First-principles data

Q: What does PBEsol give for Nb4IrCu3 (#123)?
A: The density is 10.60 g/cm³, the mean distance to the nearest neighbour is 2.731 Å, the lattice constant a is 5.476 Å, the lattice constant c is 3.941 Å and the mean distance from the Nb site to its 8 nearest neighbours is 2.748 Å.

Q: What does PBE give for wurtzite SiGe (P63mc)?
A: The density is 3.820 g/cm³, the mean distance to the nearest neighbour is 2.418 Å, the lattice constant a is 3.942 Å, the lattice constant c is 6.508 Å and the mean distance from the Ge site to its 4 nearest neighbours is 2.423 Å.